First-principles data

the aqueous cleavage of the Hf-O bond of HfF3-OHf(OH)3 (a cluster model of HfO2) by OH⁻, 3 further explicit waters, etchant at 1 mol/L, hydrolysis
functional: r2SCAN-D4/SMD//B3LYP-D4
remark: this method missed its lab check; includes the metal's uptake of water; the metal may hold too few waters; forms with a further bridge, which can be much lower, were left out
G$_{rel}$ of the reactant complex (RC) at 25 °C, with the infinitely separated reactants set to zero: -179.1 kJ mol⁻¹
ΔG(separated reactants → TS) at 25 °C for Hf–O rupture: -116.2 kJ mol⁻¹
ΔG(separated reactants → product complex) at 25 °C: -137.2 kJ mol⁻¹

oxidation of the Ge-Ge bond in the GeH(GeH$_{3}$)$_{2}$-GeH$_{3}$ cluster (a model for germanium) by CH3C(O)OOH in the presence of HF in aqueous medium, one-step oxidation mechanism, with 3 additional explicit waters, etchant as a preformed complex at 1 M
functional: r2SCAN-D4/SMD//B3LYP-D4
remark: this method missed its lab check
G$_{rel}$ of the reactant complex (RC) at 25 °C, with the infinitely separated reactants set to zero: 19.3 kJ mol⁻¹
ΔG‡ relative to separated reactants for 2 Ge-O bonds forming, Ge-Ge bond breaking, O-O bond breaking and H transfer, 25 °C: 95.1 kJ mol⁻¹
ΔG(separated reactants → product complex) at 25 °C: -320.5 kJ mol⁻¹

aqueous Ga-O scission with HCl as the etching species (Ga(OH)F(H$_{2}$O)-OGa(OH)$_{2}$(H$_{2}$O) cluster for Ga$_{2}$O$_{3}$), 3 additional explicit water molecules, 1 M preassociated etchant, incoming ligand binds to the metal first
functional: ωB97M-V/C-PCM//B3LYP-D4
remark: this method missed its lab check; includes the metal's uptake of water; the metal may hold too few waters; forms with a further bridge, which can be much lower, were left out
G$_{rel}$ of the reactant complex (RC) at 25 °C, with the infinitely separated reactants set to zero: -77.4 kJ mol⁻¹
G$_{rel}$ of the 1st TS (forming Ga–Cl bond, 25 °C, zero at separated reactants): -44.8 kJ mol⁻¹
Gibbs free energy of the intermediate (bond intact, new non-water ligand on the metal) relative to the separated reactants at 25 °C: -84.9 kJ mol⁻¹
ΔG of TS2 vs. separated reactants (Ga–O cleavage, 25 °C): -33.5 kJ mol⁻¹
ΔG(separated reactants → product complex) at 25 °C: -54.4 kJ mol⁻¹

the aqueous cleavage of the Si-Si bond of Si(SiH3)(OH)2-SiH3 (a cluster model of silicon) by water (helped by HF), 3 further explicit waters, etchant at 1 mol/L, direct path with no adduct
functional: DLPNO-CCSD(T)/CBS//B3LYP-D4 plus ωB97M-V/SMD solvation
remark: this method missed its lab check
G$_{rel}$ of the reactant complex (RC) at 25 °C, with the infinitely separated reactants set to zero: 22.3 kJ mol⁻¹

HF$_{2}$⁻ attack on a GaF$_{2}$(H$_{2}$O)-NHGa(OH)$_{2}$(H$_{2}$O) cluster representing GaN with Ga–N bond rupture in aqueous medium, 3 additional explicit H₂O, etchant at 1 mol L⁻¹, path starting with binding of the new group at the metal center
functional: LC-ωPBE-D3(BJ)/SMD//B3LYP-D4
remark: this method missed its lab check; includes the metal's uptake of water; the metal may hold too few waters; forms with a further bridge, which can be much lower, were left out
G$_{rel}$ of the reactant complex (RC) at 25 °C, with the infinitely separated reactants set to zero: -4.6 kJ mol⁻¹
G$_{rel}$ of the 1st TS (forming Ga–F bond, 25 °C, zero at separated reactants): 21.3 kJ mol⁻¹
relative Gibbs energy of intermediate 1 (bond intact, new group other than H2O on the metal center, 25 °C, separated reactants = 0): -7.3 kJ mol⁻¹
G(TS2) − ΣG(isolated reactants) for the Ga–F bond-forming step at 25 °C: 11.3 kJ mol⁻¹
G$_{rel}$ of intermediate 2 after coordination of a new non-water ligand to the metal and before bond cleavage (25 °C, reference: separated reactants): -24.8 kJ mol⁻¹
ΔG(separated reactants → product complex) at 25 °C: -29.2 kJ mol⁻¹

aqueous-phase Si–H scission by HF$_{2}$⁻ in the Si(SiH$_{3}$)$_{3}$-H cluster model of Si, associative pathway, 4 additional explicit waters, etchant concentration 1 mol/L
functional: ωB97M-V/C-PCM//B3LYP-D4
remark: this method missed its lab check
G$_{rel}$ of the reactant complex (RC) at 25 °C, with the infinitely separated reactants set to zero: 34.1 kJ mol⁻¹
Gibbs energy change at 25 °C on going from the separated reactants to transition state 1 (Si-F formation accompanied by 2 H transfers): 71.0 kJ mol⁻¹
relative Gibbs energy of the intermediate adduct (25 °C, separated reactants taken as zero): 64.9 kJ mol⁻¹
G(TS2) − G(separated reactants) for the Si–H bond-breaking and H-transfer step at 25 °C: 99.7 kJ mol⁻¹
ΔG(separated reactants → product complex) at 25 °C: -28.1 kJ mol⁻¹

the aqueous cleavage of the Sc-N bond of ScF2(H2O)-NHSc(OH)2(H2O) (a cluster model of ScN) by water, 3 further explicit waters, in pure water, hydrolysis
functional: r2SCAN-D4/SMD//B3LYP-D4
remark: this method missed its lab check; includes the metal's uptake of water; the metal may hold too few waters; forms with a further bridge, which can be much lower, were left out
G$_{rel}$ of the reactant complex (RC) at 25 °C, with the infinitely separated reactants set to zero: -82.0 kJ mol⁻¹
G$_{rel}$(TS) referenced to separated reactants, Sc-N bond cleavage plus H transfer, 25 °C: -40.5 kJ mol⁻¹
ΔG(separated reactants → product complex) at 25 °C: -148.4 kJ mol⁻¹

aqueous cleavage of the Si-Si bond of Si(OH)-Si at a corner of a ten-atom cage cut from silicon and capped with H, as on a (111) face (a cluster model of silicon) by water (helped by NH3), 3 additional explicit water molecules, 1 M etchant, direct pathway without adduct formation
functional: ωB97M-V/C-PCM//B3LYP-D4
remark: this method missed its lab check
G$_{rel}$ of the reactant complex (RC) at 25 °C, with the infinitely separated reactants set to zero: 20.7 kJ mol⁻¹
ΔG(TS1) vs. separated reactants (Si-O forms, Si-Si breaks, H transfer, 25 °C): 59.4 kJ mol⁻¹
G$_{rel}$ of the intermediate after bond scission and attachment of a new group to the center (25 °C, reference: separated reactants): 42.5 kJ mol⁻¹
Gibbs free energy of the second transition state (H transfer) relative to the separated reactants at 25 °C: 54.0 kJ mol⁻¹
ΔG(separated reactants → product complex) at 25 °C: -46.9 kJ mol⁻¹

aqueous Si-N scission with HF as the etching species (SiF$_{3}$-NHSi(CH$_{3}$)$_{3}$ cluster for SiCN), associative pathway, 3 additional explicit waters, etchant concentration 1 mol/L
functional: ωB97M-V/C-PCM//B3LYP-D4
remark: this method missed its lab check
G$_{rel}$ of the reactant complex (RC) at 25 °C, with the infinitely separated reactants set to zero: 34.6 kJ mol⁻¹
Gibbs energy change at 25 °C on going from the separated reactants to transition state 1 (Si-F formation accompanied by 2 H transfers): 41.3 kJ mol⁻¹
ΔG of the first intermediate (adduct) vs. separated reactants at 25 °C: 25.1 kJ mol⁻¹
G$_{rel}$ of intermediate 2 (adduct, 25 °C, reference: reactants at infinite separation): -21.3 kJ mol⁻¹
Gibbs free energy of TS3 (Si-O bond formation) relative to the separated reactants at 25 °C: -9.4 kJ mol⁻¹
Gibbs energy of the third reaction intermediate (adduct) minus the summed Gibbs energies of the individual reactants at 25 °C: -46.8 kJ mol⁻¹

aqueous Zr-O scission with H$_{3}$PO$_{4}$ as the etching species (Zr(OH)$_{3}$-OZr(OH)$_{3}$ cluster for ZrO$_{2}$), 1 M etchant, no further explicit water, pathway beginning with the metal binding the incoming group
functional: ωB97M-V/SMD//B3LYP-D4
remark: this method missed its lab check; includes the metal's uptake of water; the metal may hold too few waters; forms with a further bridge, which can be much lower, were left out
G$_{rel}$ of the reactant complex (RC) at 25 °C, with the infinitely separated reactants set to zero: -17.9 kJ mol⁻¹
relative Gibbs energy of intermediate 1 (bond intact, new group other than H2O on the metal center, 25 °C, separated reactants = 0): -28.9 kJ mol⁻¹
G$_{rel}$ of intermediate 2 after coordination of a new non-water ligand to the metal and before bond cleavage (25 °C, reference: separated reactants): -71.2 kJ mol⁻¹
ΔG(TS3, H transfer) vs. separated reactants at 25 °C: -44.0 kJ mol⁻¹
relative Gibbs energy of IM3 (bond unbroken, new non-aqua ligand on the metal center, separated reactants = 0, 25 °C): -48.7 kJ mol⁻¹
free energy of the fourth transition state (forming the Zr–O bond) with respect to the isolated reactants at 25 °C: -41.7 kJ mol⁻¹

Si-C bond oxidation of the low-k SiCOH model cluster Si(OH)$_{2}$F-CH$_{3}$ by aqueous H$_{2}$O$_{2}$/F⁻, stepwise oxidation by 1 molar preassociated etchant with 3 added explicit waters
functional: DLPNO-CCSD(T)/CBS//B3LYP-D4 plus ωB97M-V/SMD solvation
remark: this method missed its lab check
G$_{rel}$ of the reactant complex (RC) at 25 °C, with the infinitely separated reactants set to zero: 7.8 kJ mol⁻¹
Gibbs energy change at 25 °C on going from the separated reactants to transition state 1 (Si-O formation accompanied by 2 H transfers): 68.0 kJ mol⁻¹
relative Gibbs energy of the intermediate adduct (25 °C, separated reactants taken as zero): 58.3 kJ mol⁻¹
Gibbs energy of the second transition state relative to the separated reactants, C–O forms, Si–C breaks, O–O breaks and H transfer, 25 °C: 136.4 kJ mol⁻¹
ΔG(separated reactants → product complex) at 25 °C: -331.4 kJ mol⁻¹

aqueous-phase hydrolysis of the Si-O linkage by water in the SiF$_{3}$-OSi(OH)$_{3}$ cluster representing SiO$_{2}$, 1 M etchant, no further explicit water, associative path
functional: DLPNO-CCSD(T)/CBS//B3LYP-D4 plus ωB97M-V/SMD solvation
remark: this method missed its lab check
G$_{rel}$ of the reactant complex (RC) at 25 °C, with the infinitely separated reactants set to zero: 7.0 kJ mol⁻¹
G$_{rel}$ of the 1st TS (forming Si–O bond, 25 °C, zero at separated reactants): 28.7 kJ mol⁻¹
ΔG of the first intermediate (adduct) vs. separated reactants at 25 °C: 25.7 kJ mol⁻¹
Gibbs free energy of the second transition state (H transfer) relative to the separated reactants at 25 °C: 128.4 kJ mol⁻¹
G$_{rel}$ of intermediate 2 (adduct, 25 °C, reference: reactants at infinite separation): 48.2 kJ mol⁻¹
Gibbs free energy of TS3 (Si-O bond cleavage) relative to the separated reactants at 25 °C: 48.6 kJ mol⁻¹

aqueous Si-Si bond oxidation by H$_{2}$O$_{2}$ with added HCl in the SiH$_{2}$F-SiH$_{3}$ cluster used to model silicon, one-step oxidation mechanism, with 3 additional explicit waters, etchant as a preformed complex at 1 M
functional: PBE0-D3(BJ)/SMD//B3LYP-D4
remark: this method missed its lab check
G$_{rel}$ of the reactant complex (RC) at 25 °C, with the infinitely separated reactants set to zero: 19.2 kJ mol⁻¹
transition-state Gibbs free energy relative to separated reactants, formation of 3 Si-O bonds with Si-Si and O-O cleavage and 2 H transfers at 25 °C: 84.6 kJ mol⁻¹
ΔG(separated reactants → product complex) at 25 °C: -496.2 kJ mol⁻¹

aqueous cleavage of the Si-O bond of Si(OH)3-OPO(OH)2 (a cluster model of phosphosilicate glass) by HO2⁻ (keeping its O-O bond), associative pathway, 3 additional explicit waters, etchant concentration 1 mol/L
functional: r2SCAN-D4/SMD//B3LYP-D4
remark: this method missed its lab check
G$_{rel}$ of the reactant complex (RC) at 25 °C, with the infinitely separated reactants set to zero: -97.4 kJ mol⁻¹
Gibbs energy change at 25 °C on going from the separated reactants to transition state 1 (Si-O formation accompanied by 2 H transfers): -41.4 kJ mol⁻¹
relative Gibbs energy of the intermediate adduct (25 °C, separated reactants taken as zero): -55.7 kJ mol⁻¹
ΔG of TS2 vs. separated reactants (Si–O cleavage, 25 °C): -42.7 kJ mol⁻¹
ΔG(separated reactants → product complex) at 25 °C: -81.0 kJ mol⁻¹

aqueous cleavage of the In-O bond of In(OH)2(H2O)-OZn(OH)(H2O)2 (a cluster model of an oxide of In, Ga, Zn or Sn, such as IGZO or ITO) by H2O2 (keeping its O-O bond), 3 additional explicit H₂O, etchant at 1 mol L⁻¹, path starting with binding of the new group at the metal center
functional: ωB97M-V/C-PCM//B3LYP-D4
remark: this method missed its lab check; includes the metal's uptake of water; the metal may hold too few waters; forms with a further bridge, which can be much lower, were left out
G$_{rel}$ of the reactant complex (RC) at 25 °C, with the infinitely separated reactants set to zero: -22.7 kJ mol⁻¹
G$_{rel}$ of the 1st TS (forming In–O bond, 25 °C, zero at separated reactants): -17.2 kJ mol⁻¹
relative Gibbs energy of intermediate 1 (bond intact, new group other than H2O on the metal center, 25 °C, separated reactants = 0): -26.3 kJ mol⁻¹
G$_{rel}$ of intermediate 2 after coordination of a new non-water ligand to the metal and before bond cleavage (25 °C, reference: separated reactants): -25.4 kJ mol⁻¹
Gibbs free energy of TS3 (In-O bond cleavage) relative to the separated reactants at 25 °C: 1.4 kJ mol⁻¹
ΔG(separated reactants → product complex) at 25 °C: -14.5 kJ mol⁻¹

rupture of the silicon–silicon bond in a SiH(OH)$_{2}$-SiH$_{3}$ cluster representing silicon by HF together with H$_{3}$O⁺ in aqueous medium, associative mechanism, 3 additional explicit waters, preformed etchant complex at 1 mol/L
functional: ωB97M-V/C-PCM//B3LYP-D4
remark: this method missed its lab check
G$_{rel}$ of the reactant complex (RC) at 25 °C, with the infinitely separated reactants set to zero: 15.5 kJ mol⁻¹
Gibbs energy change at 25 °C on going from the separated reactants to transition state 1 (Si-F formation accompanied by 2 H transfers): 83.7 kJ mol⁻¹
ΔG of the first intermediate (adduct) vs. separated reactants at 25 °C: 56.3 kJ mol⁻¹
G(TS2) − G(separated reactants) for the Si–Si bond-breaking step at 25 °C: 124.1 kJ mol⁻¹
free energy of intermediate 2, with the bond cleaved and a new group on the centre, relative to the isolated reactants at 25 °C: 97.9 kJ mol⁻¹
ΔG(separated reactants → product complex) at 25 °C: -115.7 kJ mol⁻¹

the aqueous oxidation of the Si-Ge bond of SiH2(GeH3)-GeH3 (a cluster model of SiGe) by HO2⁻, 1 further explicit water, etchant at 1 mol/L, multistep oxidation
functional: ωB97M-V/C-PCM//B3LYP-D4
remark: this method missed its lab check; with so few waters the separated reactants lie too high, so the etchant seems too reactive
G$_{rel}$ of the reactant complex (RC) at 25 °C, with the infinitely separated reactants set to zero: 36.5 kJ mol⁻¹
G$_{rel}$ of the 1st TS (forming Si–O bond, 25 °C, zero at separated reactants): 21.9 kJ mol⁻¹
relative Gibbs energy of the intermediate adduct (25 °C, separated reactants taken as zero): -18.3 kJ mol⁻¹
Gibbs free energy of TS2 (Ge–O bond formation, Si–Ge and O–O bond cleavage) relative to the separated reactants at 25 °C: 16.8 kJ mol⁻¹
ΔG(separated reactants → product complex) at 25 °C: -427.9 kJ mol⁻¹

splitting of the silicon–hydrogen bond of Si(SiH$_{3}$)$_{3}$–H (a cluster mimicking silicon) by the F⁻ anion in water, 1 M etchant, no further explicit water, associative path
functional: DLPNO-CCSD(T)/CBS//B3LYP-D4 plus ωB97M-V/SMD solvation
remark: this method missed its lab check; with so few waters the separated reactants lie too high, so the etchant seems too reactive
G$_{rel}$ of the reactant complex (RC) at 25 °C, with the infinitely separated reactants set to zero: 4.4 kJ mol⁻¹
relative Gibbs energy of the intermediate adduct (25 °C, separated reactants taken as zero): -19.0 kJ mol⁻¹
ΔG(separated reactants → product complex) at 25 °C: 73.5 kJ mol⁻¹

aqueous Al–P oxidation reaction between H$_{2}$O$_{2}$ and the Al(OH)$_{2}$(H$_{2}$O)–PH$_{2}$ molecular cluster model of AlP, stepwise oxidative pathway, 1 M etchant, 3 added explicit waters
functional: ωB97M-V/SMD//B3LYP-D4
remark: this method missed its lab check; includes the metal's uptake of water; the metal may hold too few waters
G$_{rel}$ of the reactant complex (RC) at 25 °C, with the infinitely separated reactants set to zero: -6.5 kJ mol⁻¹
Gibbs energy at 25 °C of the hydrogen-transfer transition state TS1 with respect to the infinitely separated reactants: 42.3 kJ mol⁻¹
relative free energy of intermediate 1 from the separated reactants, bond intact and no new group except water on the metal, 25 °C: -18.4 kJ mol⁻¹
G(TS2) − ΣG(isolated reactants) for the Al–O bond-forming step at 25 °C: -15.5 kJ mol⁻¹
G$_{rel}$ of intermediate 2 after coordination of a new non-water ligand to the metal and before bond cleavage (25 °C, reference: separated reactants): -32.7 kJ mol⁻¹
G(TS3, 2 H transfers) − ΣG(isolated reactants) at 25 °C: -13.2 kJ mol⁻¹

HF$_{2}$⁻ attack on a Zr(OH)$_{3}$-OZr(OH)$_{3}$ cluster representing ZrO$_{2}$ with Zr–O bond rupture in aqueous medium, 4 additional explicit H₂O, etchant at 1 mol L⁻¹, path starting with binding of the new group at the metal center
functional: LC-ωPBE-D3(BJ)/SMD//B3LYP-D4
remark: this method missed its lab check; includes the metal's uptake of water; the metal may hold too few waters; forms with a further bridge, which can be much lower, were left out
G$_{rel}$ of the reactant complex (RC) at 25 °C, with the infinitely separated reactants set to zero: -89.5 kJ mol⁻¹
G$_{rel}$ of the 1st TS (forming Zr–F bond, 25 °C, zero at separated reactants): -57.2 kJ mol⁻¹
relative Gibbs energy of intermediate 1 (bond intact, new group other than H2O on the metal center, 25 °C, separated reactants = 0): -121.2 kJ mol⁻¹
Gibbs energy of the second transition state relative to the separated reactants, Zr–F forms and Zr–O breaks, 25 °C: -92.8 kJ mol⁻¹
G$_{rel}$ of intermediate 2 after coordination of a new non-water ligand to the metal and before bond cleavage (25 °C, reference: separated reactants): -154.5 kJ mol⁻¹
Gibbs energy of the third transition state relative to the separated reactants (Zr-O forms and Zr-O breaks, 25 °C): -96.1 kJ/mol

aqueous V-O scission with HF as the etching species (VO(OH)$_{2}$-OVO(OH)$_{2}$ cluster for V$_{2}$O$_{5}$), 3 additional explicit H₂O, etchant at 1 mol L⁻¹, path starting with binding of the new group at the metal center
functional: ωB97M-V/SMD//B3LYP-D4
remark: this method missed its lab check; includes the metal's uptake of water; the metal may hold too few waters; forms with a further bridge, which can be much lower, were left out
G$_{rel}$ of the reactant complex (RC) at 25 °C, with the infinitely separated reactants set to zero: 29.8 kJ mol⁻¹
relative Gibbs energy of intermediate 1 (bond intact, new group other than H2O on the metal center, 25 °C, separated reactants = 0): 2.8 kJ mol⁻¹
Gibbs free energy of the second transition state (H transfer) relative to the separated reactants at 25 °C: 42.5 kJ mol⁻¹
G$_{rel}$ of intermediate 2 after coordination of a new non-water ligand to the metal and before bond cleavage (25 °C, reference: separated reactants): 21.3 kJ mol⁻¹
Gibbs free energy of TS3 (V-O bond cleavage) relative to the separated reactants at 25 °C: 43.8 kJ mol⁻¹

cleavage of the Ga–N bond by aqueous F⁻ in the GaF$_{2}$(H$_{2}$O)-NHGa(OH)$_{2}$(H$_{2}$O) cluster model of GaN, 3 additional explicit H₂O, etchant at 1 mol L⁻¹, path starting with binding of the new group at the metal center
functional: LC-ωPBE-D3(BJ)/SMD//B3LYP-D4
remark: this method missed its lab check; includes the metal's uptake of water; the metal may hold too few waters; forms with a further bridge, which can be much lower, were left out
G$_{rel}$ of the reactant complex (RC) at 25 °C, with the infinitely separated reactants set to zero: 4.9 kJ mol⁻¹
G$_{rel}$ of the 1st TS (forming Ga–F bond, 25 °C, zero at separated reactants): 12.3 kJ mol⁻¹
Gibbs free energy of the intermediate (bond intact, new non-water ligand on the metal) relative to the separated reactants at 25 °C: -3.3 kJ mol⁻¹
ΔG of TS2 vs. separated reactants (Ga–N cleavage, 25 °C): 56.2 kJ mol⁻¹
ΔG(separated reactants → product complex) at 25 °C: -21.3 kJ mol⁻¹

aqueous oxidation of the Si-H bond of Si-H on the dimer of a nine-atom cage cut from Si(100) and capped with H (a cluster model of silicon) by H2O2 with HCl, one-step oxidation mechanism, with 3 additional explicit waters, etchant as a preformed complex at 1 M
functional: r2SCAN-D4/SMD//B3LYP-D4
remark: this method missed its lab check
G$_{rel}$ of the reactant complex (RC) at 25 °C, with the infinitely separated reactants set to zero: 28.5 kJ mol⁻¹
activation Gibbs energy ΔG‡ with respect to separated reactants, Si–O and H–O bonds forming, Si–H and O–O bonds breaking, H transfer, 25 °C: 79.2 kJ mol⁻¹
ΔG(separated reactants → product complex) at 25 °C: -391.4 kJ mol⁻¹

acid hydrolysis of the Si–O bond in the low-k organosilicate cluster model Si(CH$_{3}$)(OH)$_{2}$-OSiH$_{3}$ by aqueous H$_{3}$O⁺, associative pathway, 4 additional explicit waters, etchant concentration 1 mol/L
functional: ωB97M-V/SMD//B3LYP-D4
remark: this method missed its lab check; probably too high, as the hydronium must stay beside the bond
G$_{rel}$ of the reactant complex (RC) at 25 °C, with the infinitely separated reactants set to zero: 22.6 kJ mol⁻¹
relative Gibbs energy of the intermediate adduct (25 °C, separated reactants taken as zero): 81.2 kJ mol⁻¹
ΔG‡ of the second TS (Si–O scission with H transfer, 25 °C) measured from the separated reactants: 83.1 kJ mol⁻¹
ΔG(separated reactants → product complex) at 25 °C: 44.2 kJ mol⁻¹

OH⁻ attack on a Si(OH)F$_{2}$-OSiH$_{3}$ cluster representing SiO$_{2}$ with Si–O bond rupture in aqueous medium, 1 M etchant, no further explicit water, associative path
functional: ωB97M-V/C-PCM//B3LYP-D4
remark: this method missed its lab check; with so few waters the separated reactants lie too high, so the etchant seems too reactive
G$_{rel}$ of the reactant complex (RC) at 25 °C, with the infinitely separated reactants set to zero: -107.3 kJ mol⁻¹
ΔG$_{TS1}$ referenced to the separate reactants (Si–O bond making and H transfer, T = 25 °C): -40.4 kJ mol⁻¹
relative Gibbs energy of the intermediate adduct (25 °C, separated reactants taken as zero): -139.4 kJ mol⁻¹
ΔG of TS2 vs. separated reactants (Si–O cleavage, 25 °C): -73.0 kJ mol⁻¹
ΔG(separated reactants → product complex) at 25 °C: -99.7 kJ mol⁻¹

aqueous Si(OSiH$_{3}$)$_{2}$(OH)-OSiH$_{3}$ + H$_{3}$PO$_{4}$ + H$_{3}$O⁺ reaction (Si–O cleavage, SiO$_{2}$ cluster model), associative mechanism, 3 additional explicit waters, preformed etchant complex at 1 mol/L
functional: ωB97M-V/C-PCM//B3LYP-D4
remark: this method missed its lab check
G$_{rel}$ of the reactant complex (RC) at 25 °C, with the infinitely separated reactants set to zero: 40.8 kJ mol⁻¹
G$_{rel}$ of the 1st TS (forming Si–O bond, 25 °C, zero at separated reactants): 72.5 kJ mol⁻¹
ΔG of the first intermediate (adduct) vs. separated reactants at 25 °C: 69.3 kJ mol⁻¹
Gibbs free energy of the second transition state (H transfer) relative to the separated reactants at 25 °C: 88.7 kJ mol⁻¹
G$_{rel}$ of intermediate 2 (adduct, 25 °C, reference: reactants at infinite separation): 76.1 kJ mol⁻¹
Gibbs energy of the third reaction intermediate (adduct) minus the summed Gibbs energies of the individual reactants at 25 °C: 72.7 kJ mol⁻¹

aqueous cleavage of the Ti-N bond of Ti(OH)3-NHTi(OH)3 (a cluster model of the oxidised surface of a nitride of Ti) by acetic acid, 3 additional explicit H₂O, etchant at 1 mol L⁻¹, path starting with binding of the new group at the metal center
functional: LC-ωPBE-D3(BJ)/SMD//B3LYP-D4
remark: this method missed its lab check; includes the metal's uptake of water; the metal may hold too few waters; forms with a further bridge, which can be much lower, were left out
G$_{rel}$ of the reactant complex (RC) at 25 °C, with the infinitely separated reactants set to zero: -37.7 kJ mol⁻¹
G$_{rel}$ of the 1st TS (forming Ti–O bond, 25 °C, zero at separated reactants): -13.6 kJ mol⁻¹
Gibbs free energy of the intermediate (bond intact, new non-water ligand on the metal) relative to the separated reactants at 25 °C: -44.1 kJ mol⁻¹
ΔG(separated reactants → product complex) at 25 °C: -92.3 kJ mol⁻¹

Ge-O bond breaking by acid hydrolysis (H$_{3}$O⁺, aqueous) in the Ge(OH)$_{3}$-OGe(OH)$_{3}$ cluster model of GeO$_{2}$, associative pathway, 2 additional explicit waters, etchant concentration 1 mol/L
functional: PBE0-D3(BJ)/SMD//B3LYP-D4
remark: this method missed its lab check; probably too high, as the hydronium must stay beside the bond
G$_{rel}$ of the reactant complex (RC) at 25 °C, with the infinitely separated reactants set to zero: 8.8 kJ mol⁻¹
G$_{rel}$ of the 1st TS (forming Ge–O bond, 25 °C, zero at separated reactants): 37.4 kJ mol⁻¹
ΔG of the first intermediate (adduct) vs. separated reactants at 25 °C: 35.1 kJ mol⁻¹
G$_{rel}$ of intermediate 2 (adduct, 25 °C, reference: reactants at infinite separation): 45.1 kJ mol⁻¹
ΔG(separated reactants → product complex) at 25 °C: 15.8 kJ mol⁻¹

aq. ClO⁻ oxidation of GeH$_{2}$(OH)-SiH$_{3}$ (Ge-Si bond, cluster model for SiGe), stepwise oxidative pathway, 1 M etchant, 3 added explicit waters
functional: ωB97M-V/C-PCM//B3LYP-D4
remark: this method missed its lab check
G$_{rel}$ of the reactant complex (RC) at 25 °C, with the infinitely separated reactants set to zero: 24.6 kJ mol⁻¹
relative Gibbs energy of the intermediate adduct (25 °C, separated reactants taken as zero): 26.1 kJ mol⁻¹
G(TS2) − G(separated reactants), Si–O forming, Ge–Si breaking, O–Cl breaking, 25 °C: 36.8 kJ mol⁻¹
ΔG(separated reactants → product complex) at 25 °C: -417.8 kJ mol⁻¹

cleavage of the Si–Br bond in the Si(SiH$_{3}$)$_{3}$–Br cluster model of halogen-etched silicon by HF$_{2}$⁻ in aqueous solution, 1 additional explicit water molecule(s), etchant 1 mol/L, associative pathway
functional: ωB97M-V/C-PCM//B3LYP-D4
remark: this method missed its lab check; with so few waters the separated reactants lie too high, so the etchant seems too reactive
G$_{rel}$ of the reactant complex (RC) at 25 °C, with the infinitely separated reactants set to zero: 25.8 kJ mol⁻¹
relative Gibbs energy of the intermediate adduct (25 °C, separated reactants taken as zero): -20.9 kJ mol⁻¹
ΔG(separated reactants → product complex) at 25 °C: -42.1 kJ mol⁻¹

two-HF pathway for Si–N cleavage in the Si(CH$_{3}$)(NH$_{2}$)$_{2}$-NHSiH$_{3}$ model of SiCN in aqueous solution, associative mechanism, 3 additional explicit waters, preformed etchant complex at 1 mol/L
functional: ωB97M-V/SMD//B3LYP-D4
remark: this method missed its lab check
G$_{rel}$ of the reactant complex (RC) at 25 °C, with the infinitely separated reactants set to zero: -0.5 kJ mol⁻¹
ΔG of the first intermediate (adduct) vs. separated reactants at 25 °C: -38.1 kJ mol⁻¹
G$_{rel}$ of intermediate 2 (adduct, 25 °C, reference: reactants at infinite separation): -71.3 kJ mol⁻¹
Gibbs free energy of TS3 (Si-F bond formation) relative to the separated reactants at 25 °C: -53.3 kJ mol⁻¹
Gibbs energy of the third reaction intermediate (adduct) minus the summed Gibbs energies of the individual reactants at 25 °C: -87.1 kJ mol⁻¹
ΔG$_{TS4}$ relative to the sum of the isolated reactants (H transfer, T = 25 °C): -54.9 kJ mol⁻¹

Sc-O bond breaking by H$_{2}$O$_{2}$(aq), without O-O scission, in Sc$_{2}$O$_{3}$ modeled as a Sc(OH)$_{2}$(H$_{2}$O)-OSc(OH)$_{2}$(H$_{2}$O) cluster, 3 additional explicit H₂O, etchant at 1 mol L⁻¹, path starting with binding of the new group at the metal center
functional: r2SCAN-D4/SMD//B3LYP-D4
remark: this method missed its lab check; includes the metal's uptake of water; the metal may hold too few waters; forms with a further bridge, which can be much lower, were left out
G$_{rel}$ of the reactant complex (RC) at 25 °C, with the infinitely separated reactants set to zero: -74.7 kJ mol⁻¹
G$_{rel}$ of the 1st TS (forming Sc–O bond, 25 °C, zero at separated reactants): -58.8 kJ mol⁻¹
relative Gibbs energy of intermediate 1 (bond intact, new group other than H2O on the metal center, 25 °C, separated reactants = 0): -77.3 kJ mol⁻¹
G$_{rel}$ of intermediate 2 after coordination of a new non-water ligand to the metal and before bond cleavage (25 °C, reference: separated reactants): -93.5 kJ mol⁻¹
Gibbs free energy of TS3 (Sc-O bond cleavage) relative to the separated reactants at 25 °C: -60.3 kJ mol⁻¹
ΔG(separated reactants → product complex) at 25 °C: -75.0 kJ mol⁻¹